Task: estimate the LAK on r2SCAN geometries result for an O atom (bonded to 2 In, 1 Ga and 1 Zn; to 2 In and 1 Ga without the defect; 3.73 Å from the defect) at an O vacancy with one H 4.0 Å away (charge +1; as H on metal; the missing O was bonded to 1 In and 2 Zn; the metals nearest to the vacant site are Zn at 1.8 Å, In at 2.2 Å, Zn at 2.3 Å, In at 2.8 Å and Ga at 3.1 Å) in amorphous InGaZnO4 cooled from the melt at 270 K/ps (remark: such values missed their lab check; a learned potential made the glass; includes a lasting rearrangement of the glass).
Answer: ¹⁷O quadrupolar coupling constant C_Q 4.84 MHz